DFT results

| crystal | symmetry | system | functional | result |
|---|---|---|---|---|
| tetragonal ordered W1.5Mo1.5Pt | P-4m2 | under biaxial strain of +2.4% in the (001) plane, other dimensions fixed | EAM (force field) | strain energy E_s 19.56 meV atom⁻¹; ⟨σ_∥⟩ (tension positive) 7.551 GPa |
| orthorhombic Ba2ZnAl | Imm2 | - | N12 | formation energy per atom -0.06 eV/atom |